We ran r2SCAN and r2SCAN+rVV10 on C14H20Cl2N2Na2O7S2 [C2] and found that its high-frequency dielectric constant ε∞ is 2.72, its ionic dielectric constant ε_ion is 1.15, its refractive index n is 1.65, its n_max − n_min is 0.101, its sub-bandgap reflectance is 0.060 and its electronic dipole polarizability is 42.8 Å³ per formula unit.
We ran r2SCAN and r2SCAN+rVV10 on LaCu3Te3 [R-3, no. 148] and found that its high-frequency dielectric constant ε∞ is 11.7, its ionic dielectric constant ε_ion is 5.51, its refractive index n is 3.43, its n_max − n_min is 0.156, its sub-bandgap reflectance is 0.300 and its electronic dipole polarizability is 32.6 Å³ per formula unit.